Computed values

r2SCAN gives MgN$_6$ (space group Pnnm) a magnetic moment per atom of 0.00 Bohr magnetons per atom. r2SCAN predicts that Cu$_2$LiS$_2$ (space group P$\bar{4}$m2) has a calculated band-gap energy of 0.00 eV. r2SCAN+rVV10 with independent particles and HSE06's gap, where absorption reaches 1 per μm gives BeK$_2$Te$_2$ (space group Ibam) (remark: by direct transitions alone, 0.19 eV above the indirect gap) a threshold energy hν for an absorption coefficient of 1 per micron of 3.52 eV. r2SCAN+D4 gives Sb2O2(SO4) (space group P21212) an E$_{form}$ of -1.47 eV atom⁻¹. r2SCAN+rVV10 gives CsSbO$_2$ (space group Pbcm) a magnetic moment per atom of 0.00 Bohr magnetons per atom. r2SCAN+rVV10 gives BaSrCa2Sn2 (space group P4mm) an electron effective mass m* of 0.35 m_0. vdW-DF-cx predicts that tetragonal SnO has a density ρ of 6.50 g cm⁻³ and a formation energy with respect to competing phases of -31 meV/atom. Experimentally, SnO (P4/nmm) has a density of 6.25 g/cm³ (tetragonal, PbO (red) type). r2SCAN predicts that ZnSO4 (space group I-4) has an e$_{33}$,max of 0.31 C/m², a maximum longitudinal piezoelectric coefficient d$_{33}$ of 11.7 pC/N, a highest longitudinal piezoelectric g constant of 246.2 mV m/N, a maximum shear piezoelectric coefficient of 39.1 pC/N, a hydrostatic piezoelectric coefficient d$_h$ of 0.0 pC/N and a maximum thickness-extensional electromechanical coupling k_t² of 5.6 %. PBEsol predicts that BaB$_2$C$_5$ (space group C2) has a volume of 13.1 Å3/atom. r2SCAN gives B2 PdY a density ρ of 7.56 g cm⁻³, an E$_{coh}$ of 5.00 eV atom⁻¹ and a DOS at E$_F$ of 0.577 per eV per atom. linear response in PBEsol predicts that Cu$_4$ZrYSi$_4$ (space group P4/mmm) has an electron-phonon coupling parameter λ$_{el}$-ph of 0.19. r2SCAN gives Na$_5$CN$_2$ (space group R$\bar{3}$m) a magnetic moment per atom of 0.00 Bohr magnetons per atom. r2SCAN, of the electrons alone, at long wavelengths predicts that alpha-WO$_3$ (space group P4/nmm) has a refraction index of 2.413 and a birefringence δ of 0.514. Experimentally, WO3 (P21/c) has a refractive index of 2.5 (single crystal, 298 K, mean of principal indices, modified Chaulnes method) and a size of the birefringence of 0.42 (single crystal, 298 K, maximum birefringence, modified Chaulnes method). PBEsol, at 300 K with vibrations gives InMgLi$_2$ (space group Fm$\bar{3}$m) an atomic volume at 300 K with phonon contributions (PBEsol) of 18.93 Å3/atom. the learned potential PET-MAD, at its own relaxed structure and not DFT's predicts that Zr$_2$ThB$_6$ (space group P6/mmm) has a volume V after geometry optimisation with a machine-learned force field of 11.21 Å3/atom, a MLIP formation energy (MLIP-relaxed structures) of -0.899 eV atom⁻¹ and an energy relative to competing phases from a machine-learning potential at its own optimized geometries of -3 meV/atom. G0W0 with spin-orbit coupling predicts that SnIrKH$_6$ (space group R3m) has a calculated band-gap energy of 3.01 eV.